We ran EAM (force field) on Co2NiCu (P3m1) (remark: without LO-TO splitting) and found that its top optical phonon is 306 cm-1.
When monoclinic tantalum molybdenum selenide Ta4MoSe10 (Cm, no. 8) is calculated with r2SCAN+D3(BJ), the density of states within about 0.4 eV of the Fermi level is 0.520 states/eV per atom.
When trigonal CdSTe2Zn2 (P3m1, no. 156) is calculated with PBEsol, the lowest optical phonon at the zone centre (negative if imaginary) is 34.92 cm⁻¹.
When a (100) slab of tetragonal ruthenium copper oxide Ru2CuO6 (P42/mnm, no. 136) (thickness t = 6.7 Å) is calculated with r2SCAN, the mean distance to the nearest neighbour is 1.853 Å, the distance between the film's outermost nuclei is 6.804 Å and the shortest distance between two atoms is 1.739 Å.
We ran SevenNet-0 (machine-learned potential) on rhombohedral Pt2NiAl4 intermetallic (R-3m, no. 166) and found that its bulk modulus is 132 GPa.
We ran r2SCAN on the point defect Co(Fe) (site 2 of 4) in trigonal TaNb2Fe8Al intermetallic (P3m1, no. 156) (on 1 of 24 sublattice sites) and found that its substitution energy is -0.2 eV.
We ran EAM (force field) on orthorhombic Ti5Ni4Pd2Al intermetallic (Imm2, no. 44) and found that its transverse speed of sound in a polycrystal is 2.208 km/s and its elastic Debye temperature is 300.8 K.
When the neutral point defect V(Mn) (8-fold site) in tetragonal Mn3Al4 intermetallic (I4/mmm, no. 139) (aluminum-rich, 35 atoms/cell) is calculated with PET-OMat-S (machine-learned potential), the defect formation energy is 0.4 eV.
When the point defect Si(Al) (site 3 of 3) in monoclinic Sc6InAl5 intermetallic (C2/m, no. 12) (on 1 of 10 sublattice sites) is calculated with SevenNet-0 (machine-learned potential), the substitution energy is -0.5 eV.
When a (010) slab of monoclinic gallium aluminum phosphide Ga2AlP3 (Cc, no. 9) (thickness t = 5.8 Å) is calculated with PBEsol, the electron affinity is 5.1 eV.
When the neutral point defect V(Pd) (site 3 of 4) in tetragonal Mn2Pd9Al intermetallic (P4/mmm, no. 123) (48-atom host supercell, chemical potentials taken from the elemental phases) is calculated with PBEsol, the defect formation energy is 1.8 eV.
When tetragonal calcium iron silicide CaFe2Si2 (I4/mmm, no. 139) is calculated with r2SCAN, the theoretical band gap is 0.0 eV.
When monoclinic Ag4Zn intermetallic (C2/m, no. 12) is calculated with r2SCAN, the density of states within about 0.4 eV of the Fermi level is 0.261 states/eV per atom.
When monoclinic lithium nickel oxide Li2NiO3 (C2/m, no. 12) is calculated with PBEsol, the volume is 8 Å³/atom.
When the neutral point defect V(N) (next to 2 Mo and 3 Ta) in orthorhombic tantalum molybdenum nitride Ta2MoN3 (Pmc21, no. 26) (24-site supercell) is calculated with HSE06, the density of states within about 0.4 eV of the Fermi level is 0.292 states/eV per atom.
When Ga2Al3PSb2As2 (C2) is calculated with MACE-MPA-0 (machine-learned potential), the volume is 25 Å³/atom.